Relaxed structures from a DFT study of the aqueous oxidation of the Ge-Ge bond of Ge(GeH3)(OH)F-GeH3 (a cluster model of germanium) by peracetic acid; 3 further explicit waters, multistep oxidation

They can include metastable forms and fragments. Learned potentials proposed many of the starting structures.

The reactants' complex (2 C, 1 F, 3 Ge, 17 H and 7 O atoms, singlet), relaxed in B3LYP-D4 in a continuum of water:
30
pbc="F F F"
O 0.413 0.795 -2.174
Ge -0.071 -0.898 -1.742
F -0.546 -1.531 -3.39
Ge 1.993 -2.124 -1.243
Ge -2.208 -0.943 -0.539
O 1.153 1.463 1.527
O 0.893 0.057 1.432
C 0.184 -0.397 2.487
C -0.011 -1.88 2.384
O -0.204 0.32 3.385
O -1.617 2.517 -1.716
O -1.306 2.756 0.993
O 2.412 1.797 -0.699
H -0.342 1.436 -2.057
H 2.604 -2.57 -2.584
H 2.971 -1.207 -0.495
H 1.656 -3.356 -0.388
H -2.128 -0.097 0.738
H -3.281 -0.375 -1.487
H -2.536 -2.405 -0.19
H -2.453 2.051 -1.871
H -1.031 -2.124 2.707
H 0.7 -2.364 3.074
H 0.169 -2.248 1.368
H -1.555 2.611 -0.732
H 1.691 1.595 0.664
H -0.456 2.31 1.201
H -1.978 2.205 1.423
H 1.723 1.424 -1.317
H 3.162 1.185 -0.76

The products' complex (2 C, 1 F, 3 Ge, 17 H and 7 O atoms, singlet), relaxed in B3LYP-D4 in a continuum of water:
30
pbc="F F F"
O -0.061 -1.773 0.53
Ge 0.766 -1.354 -1.002
F 0.878 -2.993 -1.72
Ge 2.934 -0.228 -0.907
Ge -0.436 0.002 -3.717
O -0.512 -0.573 -1.978
O 0.397 0.181 2.369
C 0.955 1.245 2.084
C 2.116 1.795 2.859
O 0.585 1.996 1.07
O -1.507 1.35 -0.259
O -3.421 0.138 1.276
O -2.72 -2.382 0.489
H 0.037 -1.054 1.203
H 3.382 -0.258 0.558
H 3.888 -1.01 -1.817
H 2.699 1.199 -1.411
H -1.261 1.295 -3.721
H -1.067 -1.11 -4.566
H 1.045 0.233 -4.056
H -1.247 0.663 -0.916
H 1.85 2.784 3.266
H 2.97 1.939 2.179
H 2.395 1.117 3.674
H -0.253 1.65 0.579
H -2.216 0.933 0.293
H -3.263 -0.807 1.024
H -4.322 0.333 0.977
H -2.869 -3.08 1.145
H -1.743 -2.228 0.493

An intermediate (2 C, 1 F, 3 Ge, 17 H and 7 O atoms, singlet), relaxed in B3LYP-D4 in a continuum of water:
30
pbc="F F F"
O -1.223 -0.93 0.399
Ge -0.086 -1.181 -1.153
F -1.473 -2.32 -1.78
Ge 1.529 -2.966 -0.711
Ge -0.461 0.452 -2.938
O 1.123 0.296 -0.264
O 2.091 -0.086 0.731
C 1.619 -0.166 1.978
C 2.706 -0.465 2.964
O 0.437 -0.024 2.264
O 0.045 2.713 0.376
O -2.444 2.766 -0.726
O -3.362 0.327 -0.11
H -0.716 -0.459 1.117
H 1.099 -4.218 -1.495
H 2.929 -2.517 -1.159
H 1.536 -3.274 0.797
H 0.167 1.818 -2.625
H 0.175 -0.127 -4.216
H -1.979 0.596 -3.143
H -0.044 2.721 1.341
H 3.694 -0.501 2.49
H 2.48 -1.431 3.441
H 2.688 0.311 3.744
H -1.525 2.768 -0.35
H 0.438 1.826 0.168
H -3.075 1.256 -0.339
H -2.322 2.82 -1.686
H -3.939 0.412 0.666
H -2.108 -0.417 0.217

A reactant or product on its own (1 F, 3 Ge, 7 H and 2 O atoms, singlet), relaxed in B3LYP-D4 in a continuum of water:
13
pbc="F F F"
O -2.48 0.084 1.082
Ge -0.815 -0.382 0.599
F -0.403 -1.652 1.813
Ge -0.41 -1.247 -1.649
O 0.095 1.026 1.168
Ge 1.752 1.618 0.682
H -3.148 -0.539 0.752
H 1.03 -1.773 -1.669
H -0.606 -0.074 -2.616
H -1.432 -2.364 -1.887
H 1.977 1.217 -0.784
H 2.762 0.948 1.628
H 1.677 3.137 0.881
